First-principles data

crystal, space group, system, method, remark, result
otherwise clean Ge(001)-2×1, -, "reaction SiH3* → SiH2* + H* (decomposition of an adsorbed fragment; the group's H moves to a surface Ge atom that is three or more bonds from its site, and its Si atom bonds to a surface Ge atom that is two bonds from its site) at the two atoms of one dimer (Ge-SiH3 and Sn-H), 2.56 nm² cell", transition-state theory on rev-vdW-DF2//r²SCAN+rVV10, r2SCAN+rVV10 missed its lab check on barriers; a bare dimer is flat rather than buckled in some state; a spin crossing wasn't calculated; a structure isn't fully relaxed, log10 of the rate constant of crossing the barrier in s⁻¹ (300 °C) 1.4; log10 of the rate constant of crossing the barrier in s⁻¹ (400 °C) 3.1; log10 of the rate constant of crossing the barrier in s⁻¹ (500 °C) 4.4
m-HfO₂, -, "Ir_Hf, charge +2, spin 3/2, about C1 symmetry, nucleus: O with 1 Ir at 1.88 Å and 2 Hf at 2.29 to 2.33 Å, 1.88 Å from the atom with the most spin", r²SCAN on HSE06 geometries, the ground state is unsure; in a test radical the isotropic part was over 25% off the all-electron value, isotropic ¹⁷O hyperfine coupling a -14.7 MHz; axial ¹⁷O hyperfine coupling b (A∥ = a + 2b) -9.31 MHz
diamond-cubic Ge, "Fd-3m, no. 227", "Al_Ge-Fᵢ, most favourable atomic arrangement for each defect charge", DD-r²SCAN, -, "relaxation volume (charge -2, Fermi level at the valence band top) 11.1 Å³; relaxation volume (charge -2, Fermi level at the conduction band bottom) -4.4 Å³; slope of the formation energy with tensile biaxial strain in the (001) plane (charge -2, Fermi level at the valence band top) -67 meV/%; slope of the formation energy with tensile strain under uniaxial stress along [110] (charge -2, Fermi level at the valence band top, minimum over orientations) -53 meV/%; slope of the formation energy with tensile strain under uniaxial stress along [110] (charge -2, Fermi level at the valence band top, maximum over orientations) -12 meV/%"
Mn solute at the bcc Mo Σ5 (001) twist grain boundary, -, "most energetically favourable site, 1 impurity atom per 0.99 nm²", r2SCAN, -, shortest Mn-Mo distance from the solute 2.48 Å; Bader charge of the Mn solute 0.03 e; Hirshfeld magnetic moment of the Mn solute 2.83 μB; Voronoi volume of the Mn solute 15.3 Å³
4H-CSi, "P6₃mc, no. 186", "Cl_C-N_C, 4H polytype, charge -1, spin 1/2, on the hexagonal site of C and the hexagonal site of C, about C1 symmetry, nucleus: Si with 4 C at 1.88 to 1.90 Å, 2.68 Å from the atom with the most spin", DD-PBE0 on HSE06 geometries, -, net spin on the atom (in its Voronoi cell) 0.060 electrons
reactant complex (RC) for the ligand-exchange reaction TiH₂F₂ + AlH₃ → TiH₃F + AlH₂F in the gas phase, -, S = 0, r²SCAN-D4//ωB97X-D3(BJ), not checked against measurements, enthalpy at 298 K relative to the separated reactants -160.3 kJ/mol
zircon (O₄SiZr), -, "Hᵢ, q = -1, point group C_2h", HSE06 at r²SCAN's lattice, -, mean distance from H to 2 Si neighbours (for the defect's H) 1.613 Å
α-cristobalite SiO₂(101) surface with 4.9 single silanol groups per nm², -, "band of the O-H stretch of weakly hydrogen-bonded OH bonded to Si (the higher in wavenumber of 2 such; 2 modes per cell) at the reacting site before the step O-H* + HfCp(NMe2)3 → O-Hf(C5H5)(NMe2)2* + HNMe2, 1.6 nm² surface cell", r²SCAN+rVV10, such values missed their lab check in r2SCAN+rVV10; rough for a hydrogen-bonded group, anharmonic wavenumber (Morse estimate) 3582 cm-1
w-AlN, -, "Mg_Al-Zr_Al, Q = -1, S = 1/2, point group ~Cs", r²SCAN on HSE06 geometries, -, net spin on all the Al atoms 0.15 electrons; net spin on all the Mg atoms 0.02 electrons; net spin on all the N atoms 0.23 electrons; net spin on all the Zr atoms 0.61 electrons
aqueous Si(OH)₃-F + H2O reaction (Si-F cleavage), -, "alt. to lowest path found, associative mechanism, pure H₂O, 2 additional explicit H₂O", DLPNO-CCSD(T)/CBS//B3LYP-D4 plus ωB97M-V/SMD solvation, this method missed its lab check, Gibbs energy barrier at 25 °C (largest rise from the reactants or any minimum reached first) 95.3 kJ/mol
3C-GaP, -, "Cl_P, 1×10²⁰ cm⁻³ neutral defects, Cl displaced from the lattice site after relaxation", PBEsol (partly with r²SCAN force constants) + T-matrix and Boltzmann transport, "the same calculation in r2SCAN missed its lab check; rough, as an atom is too loosely held to be harmonic", lattice thermal conductivity at 200 K 30.9 W/(m K); lattice thermal conductivity at 400 K 18.6 W/(m K); lattice thermal conductivity at 600 K 13.9 W/(m K)
a 2-atom Ir cluster on Al(111), -, "lowest form found, including any reaction with the surface", r²SCAN+rVV10, "it reacts with the surface, and a lower structure may well be missing", shortest Ir-Ir distance within the cluster 3.11 Å; adhesion energy against the free cluster frozen in this shape (positive if bound) 16.00 eV
one Bi atom on free-standing monolayer 1H-WS2 with O in place of one S of the upper face, -, -, rev-vdW-DF2 on r²SCAN+rVV10 geometries, not checked against measurements; assumes that the spin changes freely, barrier to pass through the sheet from where it lands (from above) 8.48 eV; barrier to pass through the sheet from where it lands (from below) 8.36 eV
bixbyite In₂O₃, -, "Si_In-Zn_In, charge +1, spin 1/2, on the In site with 6 O at a mean 2.19 Å and the In site with 6 O at a mean 2.19 Å, about C1 symmetry, nucleus: Zn with 5 O at 2.03 to 2.21 Å, part of the defect, 4.54 Å from the atom with the most spin", r²SCAN on HSE06 geometries, "a lower, rearranged state exists; the isotropic part lacks core polarization", isotropic ⁶⁷Zn hyperfine coupling a -0.74 MHz; axial ⁶⁷Zn hyperfine coupling b (A∥ = a + 2b) 0.13 MHz
BN, "F-43m, no. 216", "Hᵢ-Hᵢ, charge +1, spin 1/2, about C3v symmetry, nucleus: H with 1 N at 0.98 Å and 1 B at 1.42 Å, part of the defect, 2.73 Å from the atom with the most spin", HSE06, this charge is never the stable one, principal ¹H hyperfine value (smallest in size) 11.9 MHz; principal ¹H hyperfine value (middle in size) -21.3 MHz; principal ¹H hyperfine value (largest in size) -21.3 MHz
the reaction CH3C(CH2)(CH3)N* → CH3C(CH2)CH3* + N* on Si-terminated Mo3Si(110) precovered with 14.8 Si per nm², -, 1.35 nm² cell, rev-vdW-DF2, "this method missed its lab check on clean surfaces' barriers; the surface itself rearranges; an adsorbed state may be short-lived; the layer has a lower arrangement that the search missed; the layer rearranges into a lower form than its reference; the barrier may be too low, as DFT didn't follow the whole path", activation barrier from the adsorbed reactant 0.91 eV
cubic TeZn, -, "P_Zn, charge state +1, free-carrier scattering neglected", r²SCAN + T-matrix and Boltzmann transport, this method missed its lab check on dopants that give free carriers; the defect's scattering is probably a little low, lattice thermal conductivity at 300 K (1e17 defects/cm³) 18.0 W/(m K); lattice thermal conductivity at 300 K (1e18 defects/cm³) 17.1 W/(m K); lattice thermal conductivity at 300 K (1e19 defects/cm³) 13.3 W/(m K); lattice thermal conductivity at 300 K (1e20 defects/cm³) 7.41 W/(m K); lattice thermal conductivity at 300 K (1e21 defects/cm³) 2.73 W/(m K)
"single Ca atom on free-standing monolayer 1H-WSe₂ with a V_WSe3 vacancy complex (one W and three neighbouring Se, cut from the upper face)", -, -, r²SCAN+rVV10, this method missed its lab check, "binding energy (at its deepest site, against the free atom, positive if bound) 4.36 eV; energy relative to the free atom (at the transition state for passing through) -3.38 eV; energy relative to bulk Ca (at its deepest site) -2.13 eV; energy relative to bulk Ca (at the transition state for passing through) -1.14 eV; energy relative to an adatom on the pristine sheet (at its deepest site) -3.39 eV; energy relative to an adatom on the pristine sheet (at the transition state for passing through) -2.41 eV"
8-formula-unit perovskite CaTiO₃ cell containing 1 La and 1 Na in place of Ca atoms, -, "most stable of the arrangements considered, mechanically free, symmetry Pm, pseudocubic a, b, c from shortest to longest", LDA, not checked against measurements; the perovskite cell's tilts and polarity may come from its cation order; includes local shifts around the defects, mean polar displacement of Ti along a 0.000 Å; mean polar displacement of Ti along b 0.050 Å; mean polar displacement of Ti along c 0.004 Å
gaseous ZnEt(OSiH3), -, name: ethyl(siloxo)zinc, G0W0@ωB97X-D3(BJ)//ωB97X-D3(BJ), not checked against measurements, "binding energy of occupied level 8 (counted from the highest, with levels of like energy grouped) 13.8 eV; binding energy of occupied level 9 (counted from the highest, with levels of like energy grouped) 14.7 eV; binding energy of occupied level 10 (counted from the highest, with levels of like energy grouped) 15.3 eV; binding energy of occupied level 11 (counted from the highest, with levels of like energy grouped) 16.6 eV; binding energy of occupied level 12 (counted from the highest, with levels of like energy grouped) 17.4 eV; binding energy of occupied level 13 (counted from the highest, with levels of like energy grouped) 18.2 eV"
sapphire (Al₂O₃), -, "Mg_Al-Zr_Al, most favourable atomic arrangement for each defect charge", HSE06, the supercell may bias an open shell's anisotropy; not checked against measurements, "change in formation energy at a hydrostatic volume change of -1.5% (charge +1, Fermi level at the valence band top) 375 meV; change in formation energy at a hydrostatic volume change of +1.5% (charge +1, Fermi level at the valence band top) -368 meV; change in formation energy at -2% biaxial strain in the (001) plane (charge +1, Fermi level at the valence band top) 942 meV; change in formation energy at +2% biaxial strain in the (001) plane (charge +1, Fermi level at the valence band top) -719 meV; change in formation energy at -1% strain under uniaxial stress along [100] in the most favourable orientation (charge +1, Fermi level at the valence band top) 155 meV; change in formation energy at +1% strain under uniaxial stress along [100] in the most favourable orientation (charge +1, Fermi level at the valence band top) -145 meV"
F on O's site in amorphous InGaZnO4 (cooled at 270 K/ps), -, "Fermi level at the conduction band minimum, against ½F2 and ½O2", HSE06 (relaxed in HSE06), "a learned potential made the glass; not checked against measurements; some of its traps are shallow in r2SCAN, and may ionise in a larger cell", standard deviation over sites of the formation energy (charge -1) 0.49 eV
rock-salt PbSe, "Fm-3m, no. 225", "Ir_Pb, each chemical potential set to the energy per atom of the pure element", r²SCAN+rVV10 with HSE06 band edges, not checked against measurements, formation energy with Fermi level in mid gap 2.65 eV; most stable charge with Fermi level in mid gap 1 e
the aqueous cleavage of the Si-O bond of SiF3-OAl(OH)3⁻ (a cluster model of a silicate of Al) by OH⁻, -, "3 further explicit waters, etchant at 1 mol/L, associative path", r²SCAN-D4/SMD//B3LYP-D4, "this method missed its lab check; continuum solvation is poor at so high a charge; includes the metal's uptake of water; the metal may hold too few waters; forms with a further bridge, which can be much lower, were left out", "Gibbs energy of the reactant complex relative to the separated reactants (25 °C) 12.2 kJ/mol; Gibbs energy of the first intermediate relative to the separated reactants (adduct, 25 °C) 28.9 kJ/mol; Gibbs energy of the second intermediate relative to the separated reactants (adduct, 25 °C) -41.0 kJ/mol; Gibbs energy of the third transition state relative to the separated reactants (2 H transfers, 25 °C) 10.9 kJ/mol; Gibbs energy of the third intermediate relative to the separated reactants (adduct, 25 °C) 1.7 kJ/mol; Gibbs energy of the fourth transition state relative to the separated reactants (Si-O forms, 25 °C) 25.5 kJ/mol"